{"formula": "In4P3As", "sg": "P-4m2, no. 115", "xc": "PET-OMAD-S (machine-learned potential)", "bulk modulus B_0 [GPa]": 62}
{"formula": "MgO", "sg": "Fm-3m, no. 225", "case": "[110]–[001] shear strain: +4.5%", "xc": "DFT-PBEsol", "bulk modulus B_0 [GPa]": 158, "measured": "unstrained MgO (periclase, Fm-3m): bulk modulus 163 GPa (adiabatic)"}